DFT results

r2SCAN gives orthorhombic MgZnO<sub>2</sub> (Pmc2₁) doped with Hf at 3.12% of the Mg sites, i.e. 6.6×10²⁰ Hf per cm³ (ordered alloy, periodic array of neutral dopants, at the undoped r2SCAN lattice, no spin-orbit coupling) (remark: not checked against measurements; the Fermi level is uncertain) a Fermi level above the conduction band edge of 1.096 eV. TASK on r2SCAN geometries predicts that BP (F-43m) with 6.25% of the B atoms replaced by Ge (2.7×10²¹ cm⁻³) (periodic array of neutral dopants, at the undoped r2SCAN lattice, no spin-orbit coupling) (remark: not checked against measurements; the Fermi level is uncertain) has a Fermi level above the conduction band edge of 0.516 eV. r2SCAN gives BP (F-43m) with 3.12% of the P atoms replaced by Te (1.3×10²¹ cm⁻³) (periodic array of neutral dopants, at the undoped r2SCAN lattice, no spin-orbit coupling) (remark: not checked against measurements) a Fermi level above the conduction band edge (undoped host with as many electrons in rigid bands) of 0.304 eV and a density of states at the Fermi level (undoped host with as many electrons in rigid bands) of 6.9e+21 per eV per cm³. HSE06 on r2SCAN geometries predicts that Ia-3 In<sub>2</sub>O<sub>3</sub> with 9.5×10²⁰ P atoms/cm³ occupying 3.12% of the In positions (periodic array of neutral dopants, site beside 6 O, at the undoped r2SCAN lattice, site symmetry 2, no spin-orbit coupling) (remark: not checked against measurements) has a Fermi level above the conduction band edge of 1.743 eV. HSE06 on r2SCAN+rVV10 geometries gives Re-doped 2H-MoSe<sub>2</sub> (P63/mmc) with 4.17% of Mo sites substituted (6.7×10²⁰ cm⁻³) (bulk layered crystal, periodic array of neutral dopants, at the undoped r2SCAN+rVV10 lattice, no spin-orbit coupling) (remark: not checked against measurements; the sampled k-points may miss some valleys) a Fermi level above the conduction band edge (undoped host with as many electrons in jellium) of 0.145 eV. TASK on r2SCAN geometries gives GaP (F-43m) with Te on 6.25% of the P sites (1.5×10²¹ cm⁻³) (periodic array of neutral dopants, at the undoped r2SCAN lattice, no spin-orbit coupling) (remark: not checked against measurements; the sampled k-points may miss some valleys) a Fermi level above the conduction band edge of 0.396 eV. r2SCAN predicts that F-43m AlP containing 7.6×10²⁰ cm⁻³ of Se_P defects (3.12% of P sites) (periodic array of neutral dopants, at the undoped r2SCAN lattice, no spin-orbit coupling) (remark: not checked against measurements) has a Fermi level above the conduction band edge (undoped host with as many electrons in jellium) of 0.353 eV. LAK on r2SCAN geometries gives Ta-substituted InGaZnO<sub>4</sub> (R3m, 11.1% of the Zn sublattice, 1.4×10²¹ cm⁻³) (crystal with Ga and Zn in separate layers, periodic array of neutral dopants, at the undoped r2SCAN lattice, site symmetry m, no spin-orbit coupling) (remark: not checked against measurements; another form is close in energy, and other methods may prefer it) a Fermi level above the conduction band edge (undoped host with as many electrons in rigid bands) of 1.848 eV and a density of states at the Fermi level (undoped host with as many electrons in rigid bands) of 3.1e+21 per eV per cm³. TASK on r2SCAN geometries gives InAlP2 (P-4m2) with Se on 1.56% of the P sites (3.4×10²⁰ cm⁻³) (ordered alloy, periodic array of neutral dopants, at the undoped r2SCAN lattice, no spin-orbit coupling) (remark: not checked against measurements) a Fermi level above the conduction band edge (undoped host with as many electrons in rigid bands) of 0.064 eV and a density of states at the Fermi level (undoped host with as many electrons in rigid bands) of 2.7e+21 per eV per cm³. TASK on r2SCAN geometries gives F-43m GaSb containing 5.5×10²⁰ cm⁻³ of Sn_Ga defects (3.12% of Ga sites) (periodic array of neutral dopants, at the undoped r2SCAN+rVV10 lattice, no spin-orbit coupling) (remark: not checked against measurements) a Fermi level above the conduction band edge (undoped host with as many electrons in rigid bands) of 0.546 eV and a density of states at the Fermi level (undoped host with as many electrons in rigid bands) of 2.8e+21 per eV per cm³. LAK on r2SCAN geometries gives F-43m InSb containing 4.5×10²⁰ cm⁻³ of Se_Sb defects (3.12% of Sb sites) (periodic array of neutral dopants, at the undoped r2SCAN+rVV10 lattice, no spin-orbit coupling) (remark: not checked against measurements) a Fermi level above the conduction band edge (undoped host with as many electrons in rigid bands) of 0.861 eV and a density of states at the Fermi level (undoped host with as many electrons in rigid bands) of 2.7e+21 per eV per cm³. LAK on r2SCAN geometries predicts that Te-doped InN (P63mc, 6.25% of N sites substituted, 2.0×10²¹ cm⁻³) (periodic array of neutral dopants, at the undoped r2SCAN lattice, no spin-orbit coupling) (remark: not checked against measurements) has a Fermi level above the conduction band edge (undoped host with as many electrons in rigid bands) of 2.016 eV and a density of states at the Fermi level (undoped host with as many electrons in rigid bands) of 2.9e+21 per eV per cm³. LAK on r2SCAN geometries predicts that substitutionally In-doped Zn<sub>2</sub>SnO<sub>4</sub> (P<sub>4122</sub>) (12.5% of Zn sites, 3.1×10²¹ cm⁻³) (periodic array of neutral dopants, site beside 4 O, at the undoped r2SCAN lattice, site symmetry 2, no spin-orbit coupling) (remark: not checked against measurements; another form is close in energy, and other methods may prefer it; the Fermi level is uncertain) has a Fermi level above the conduction band edge of 1.870 eV. LAK on r2SCAN geometries predicts that GaP (F-43m) with Se on 3.12% of the P sites (7.7×10²⁰ cm⁻³) (periodic array of neutral dopants, at the undoped r2SCAN lattice, no spin-orbit coupling) (remark: not checked against measurements) has a Fermi level above the conduction band edge (undoped host with as many electrons in rigid bands) of 0.212 eV and a density of states at the Fermi level (undoped host with as many electrons in rigid bands) of 5.9e+21 per eV per cm³.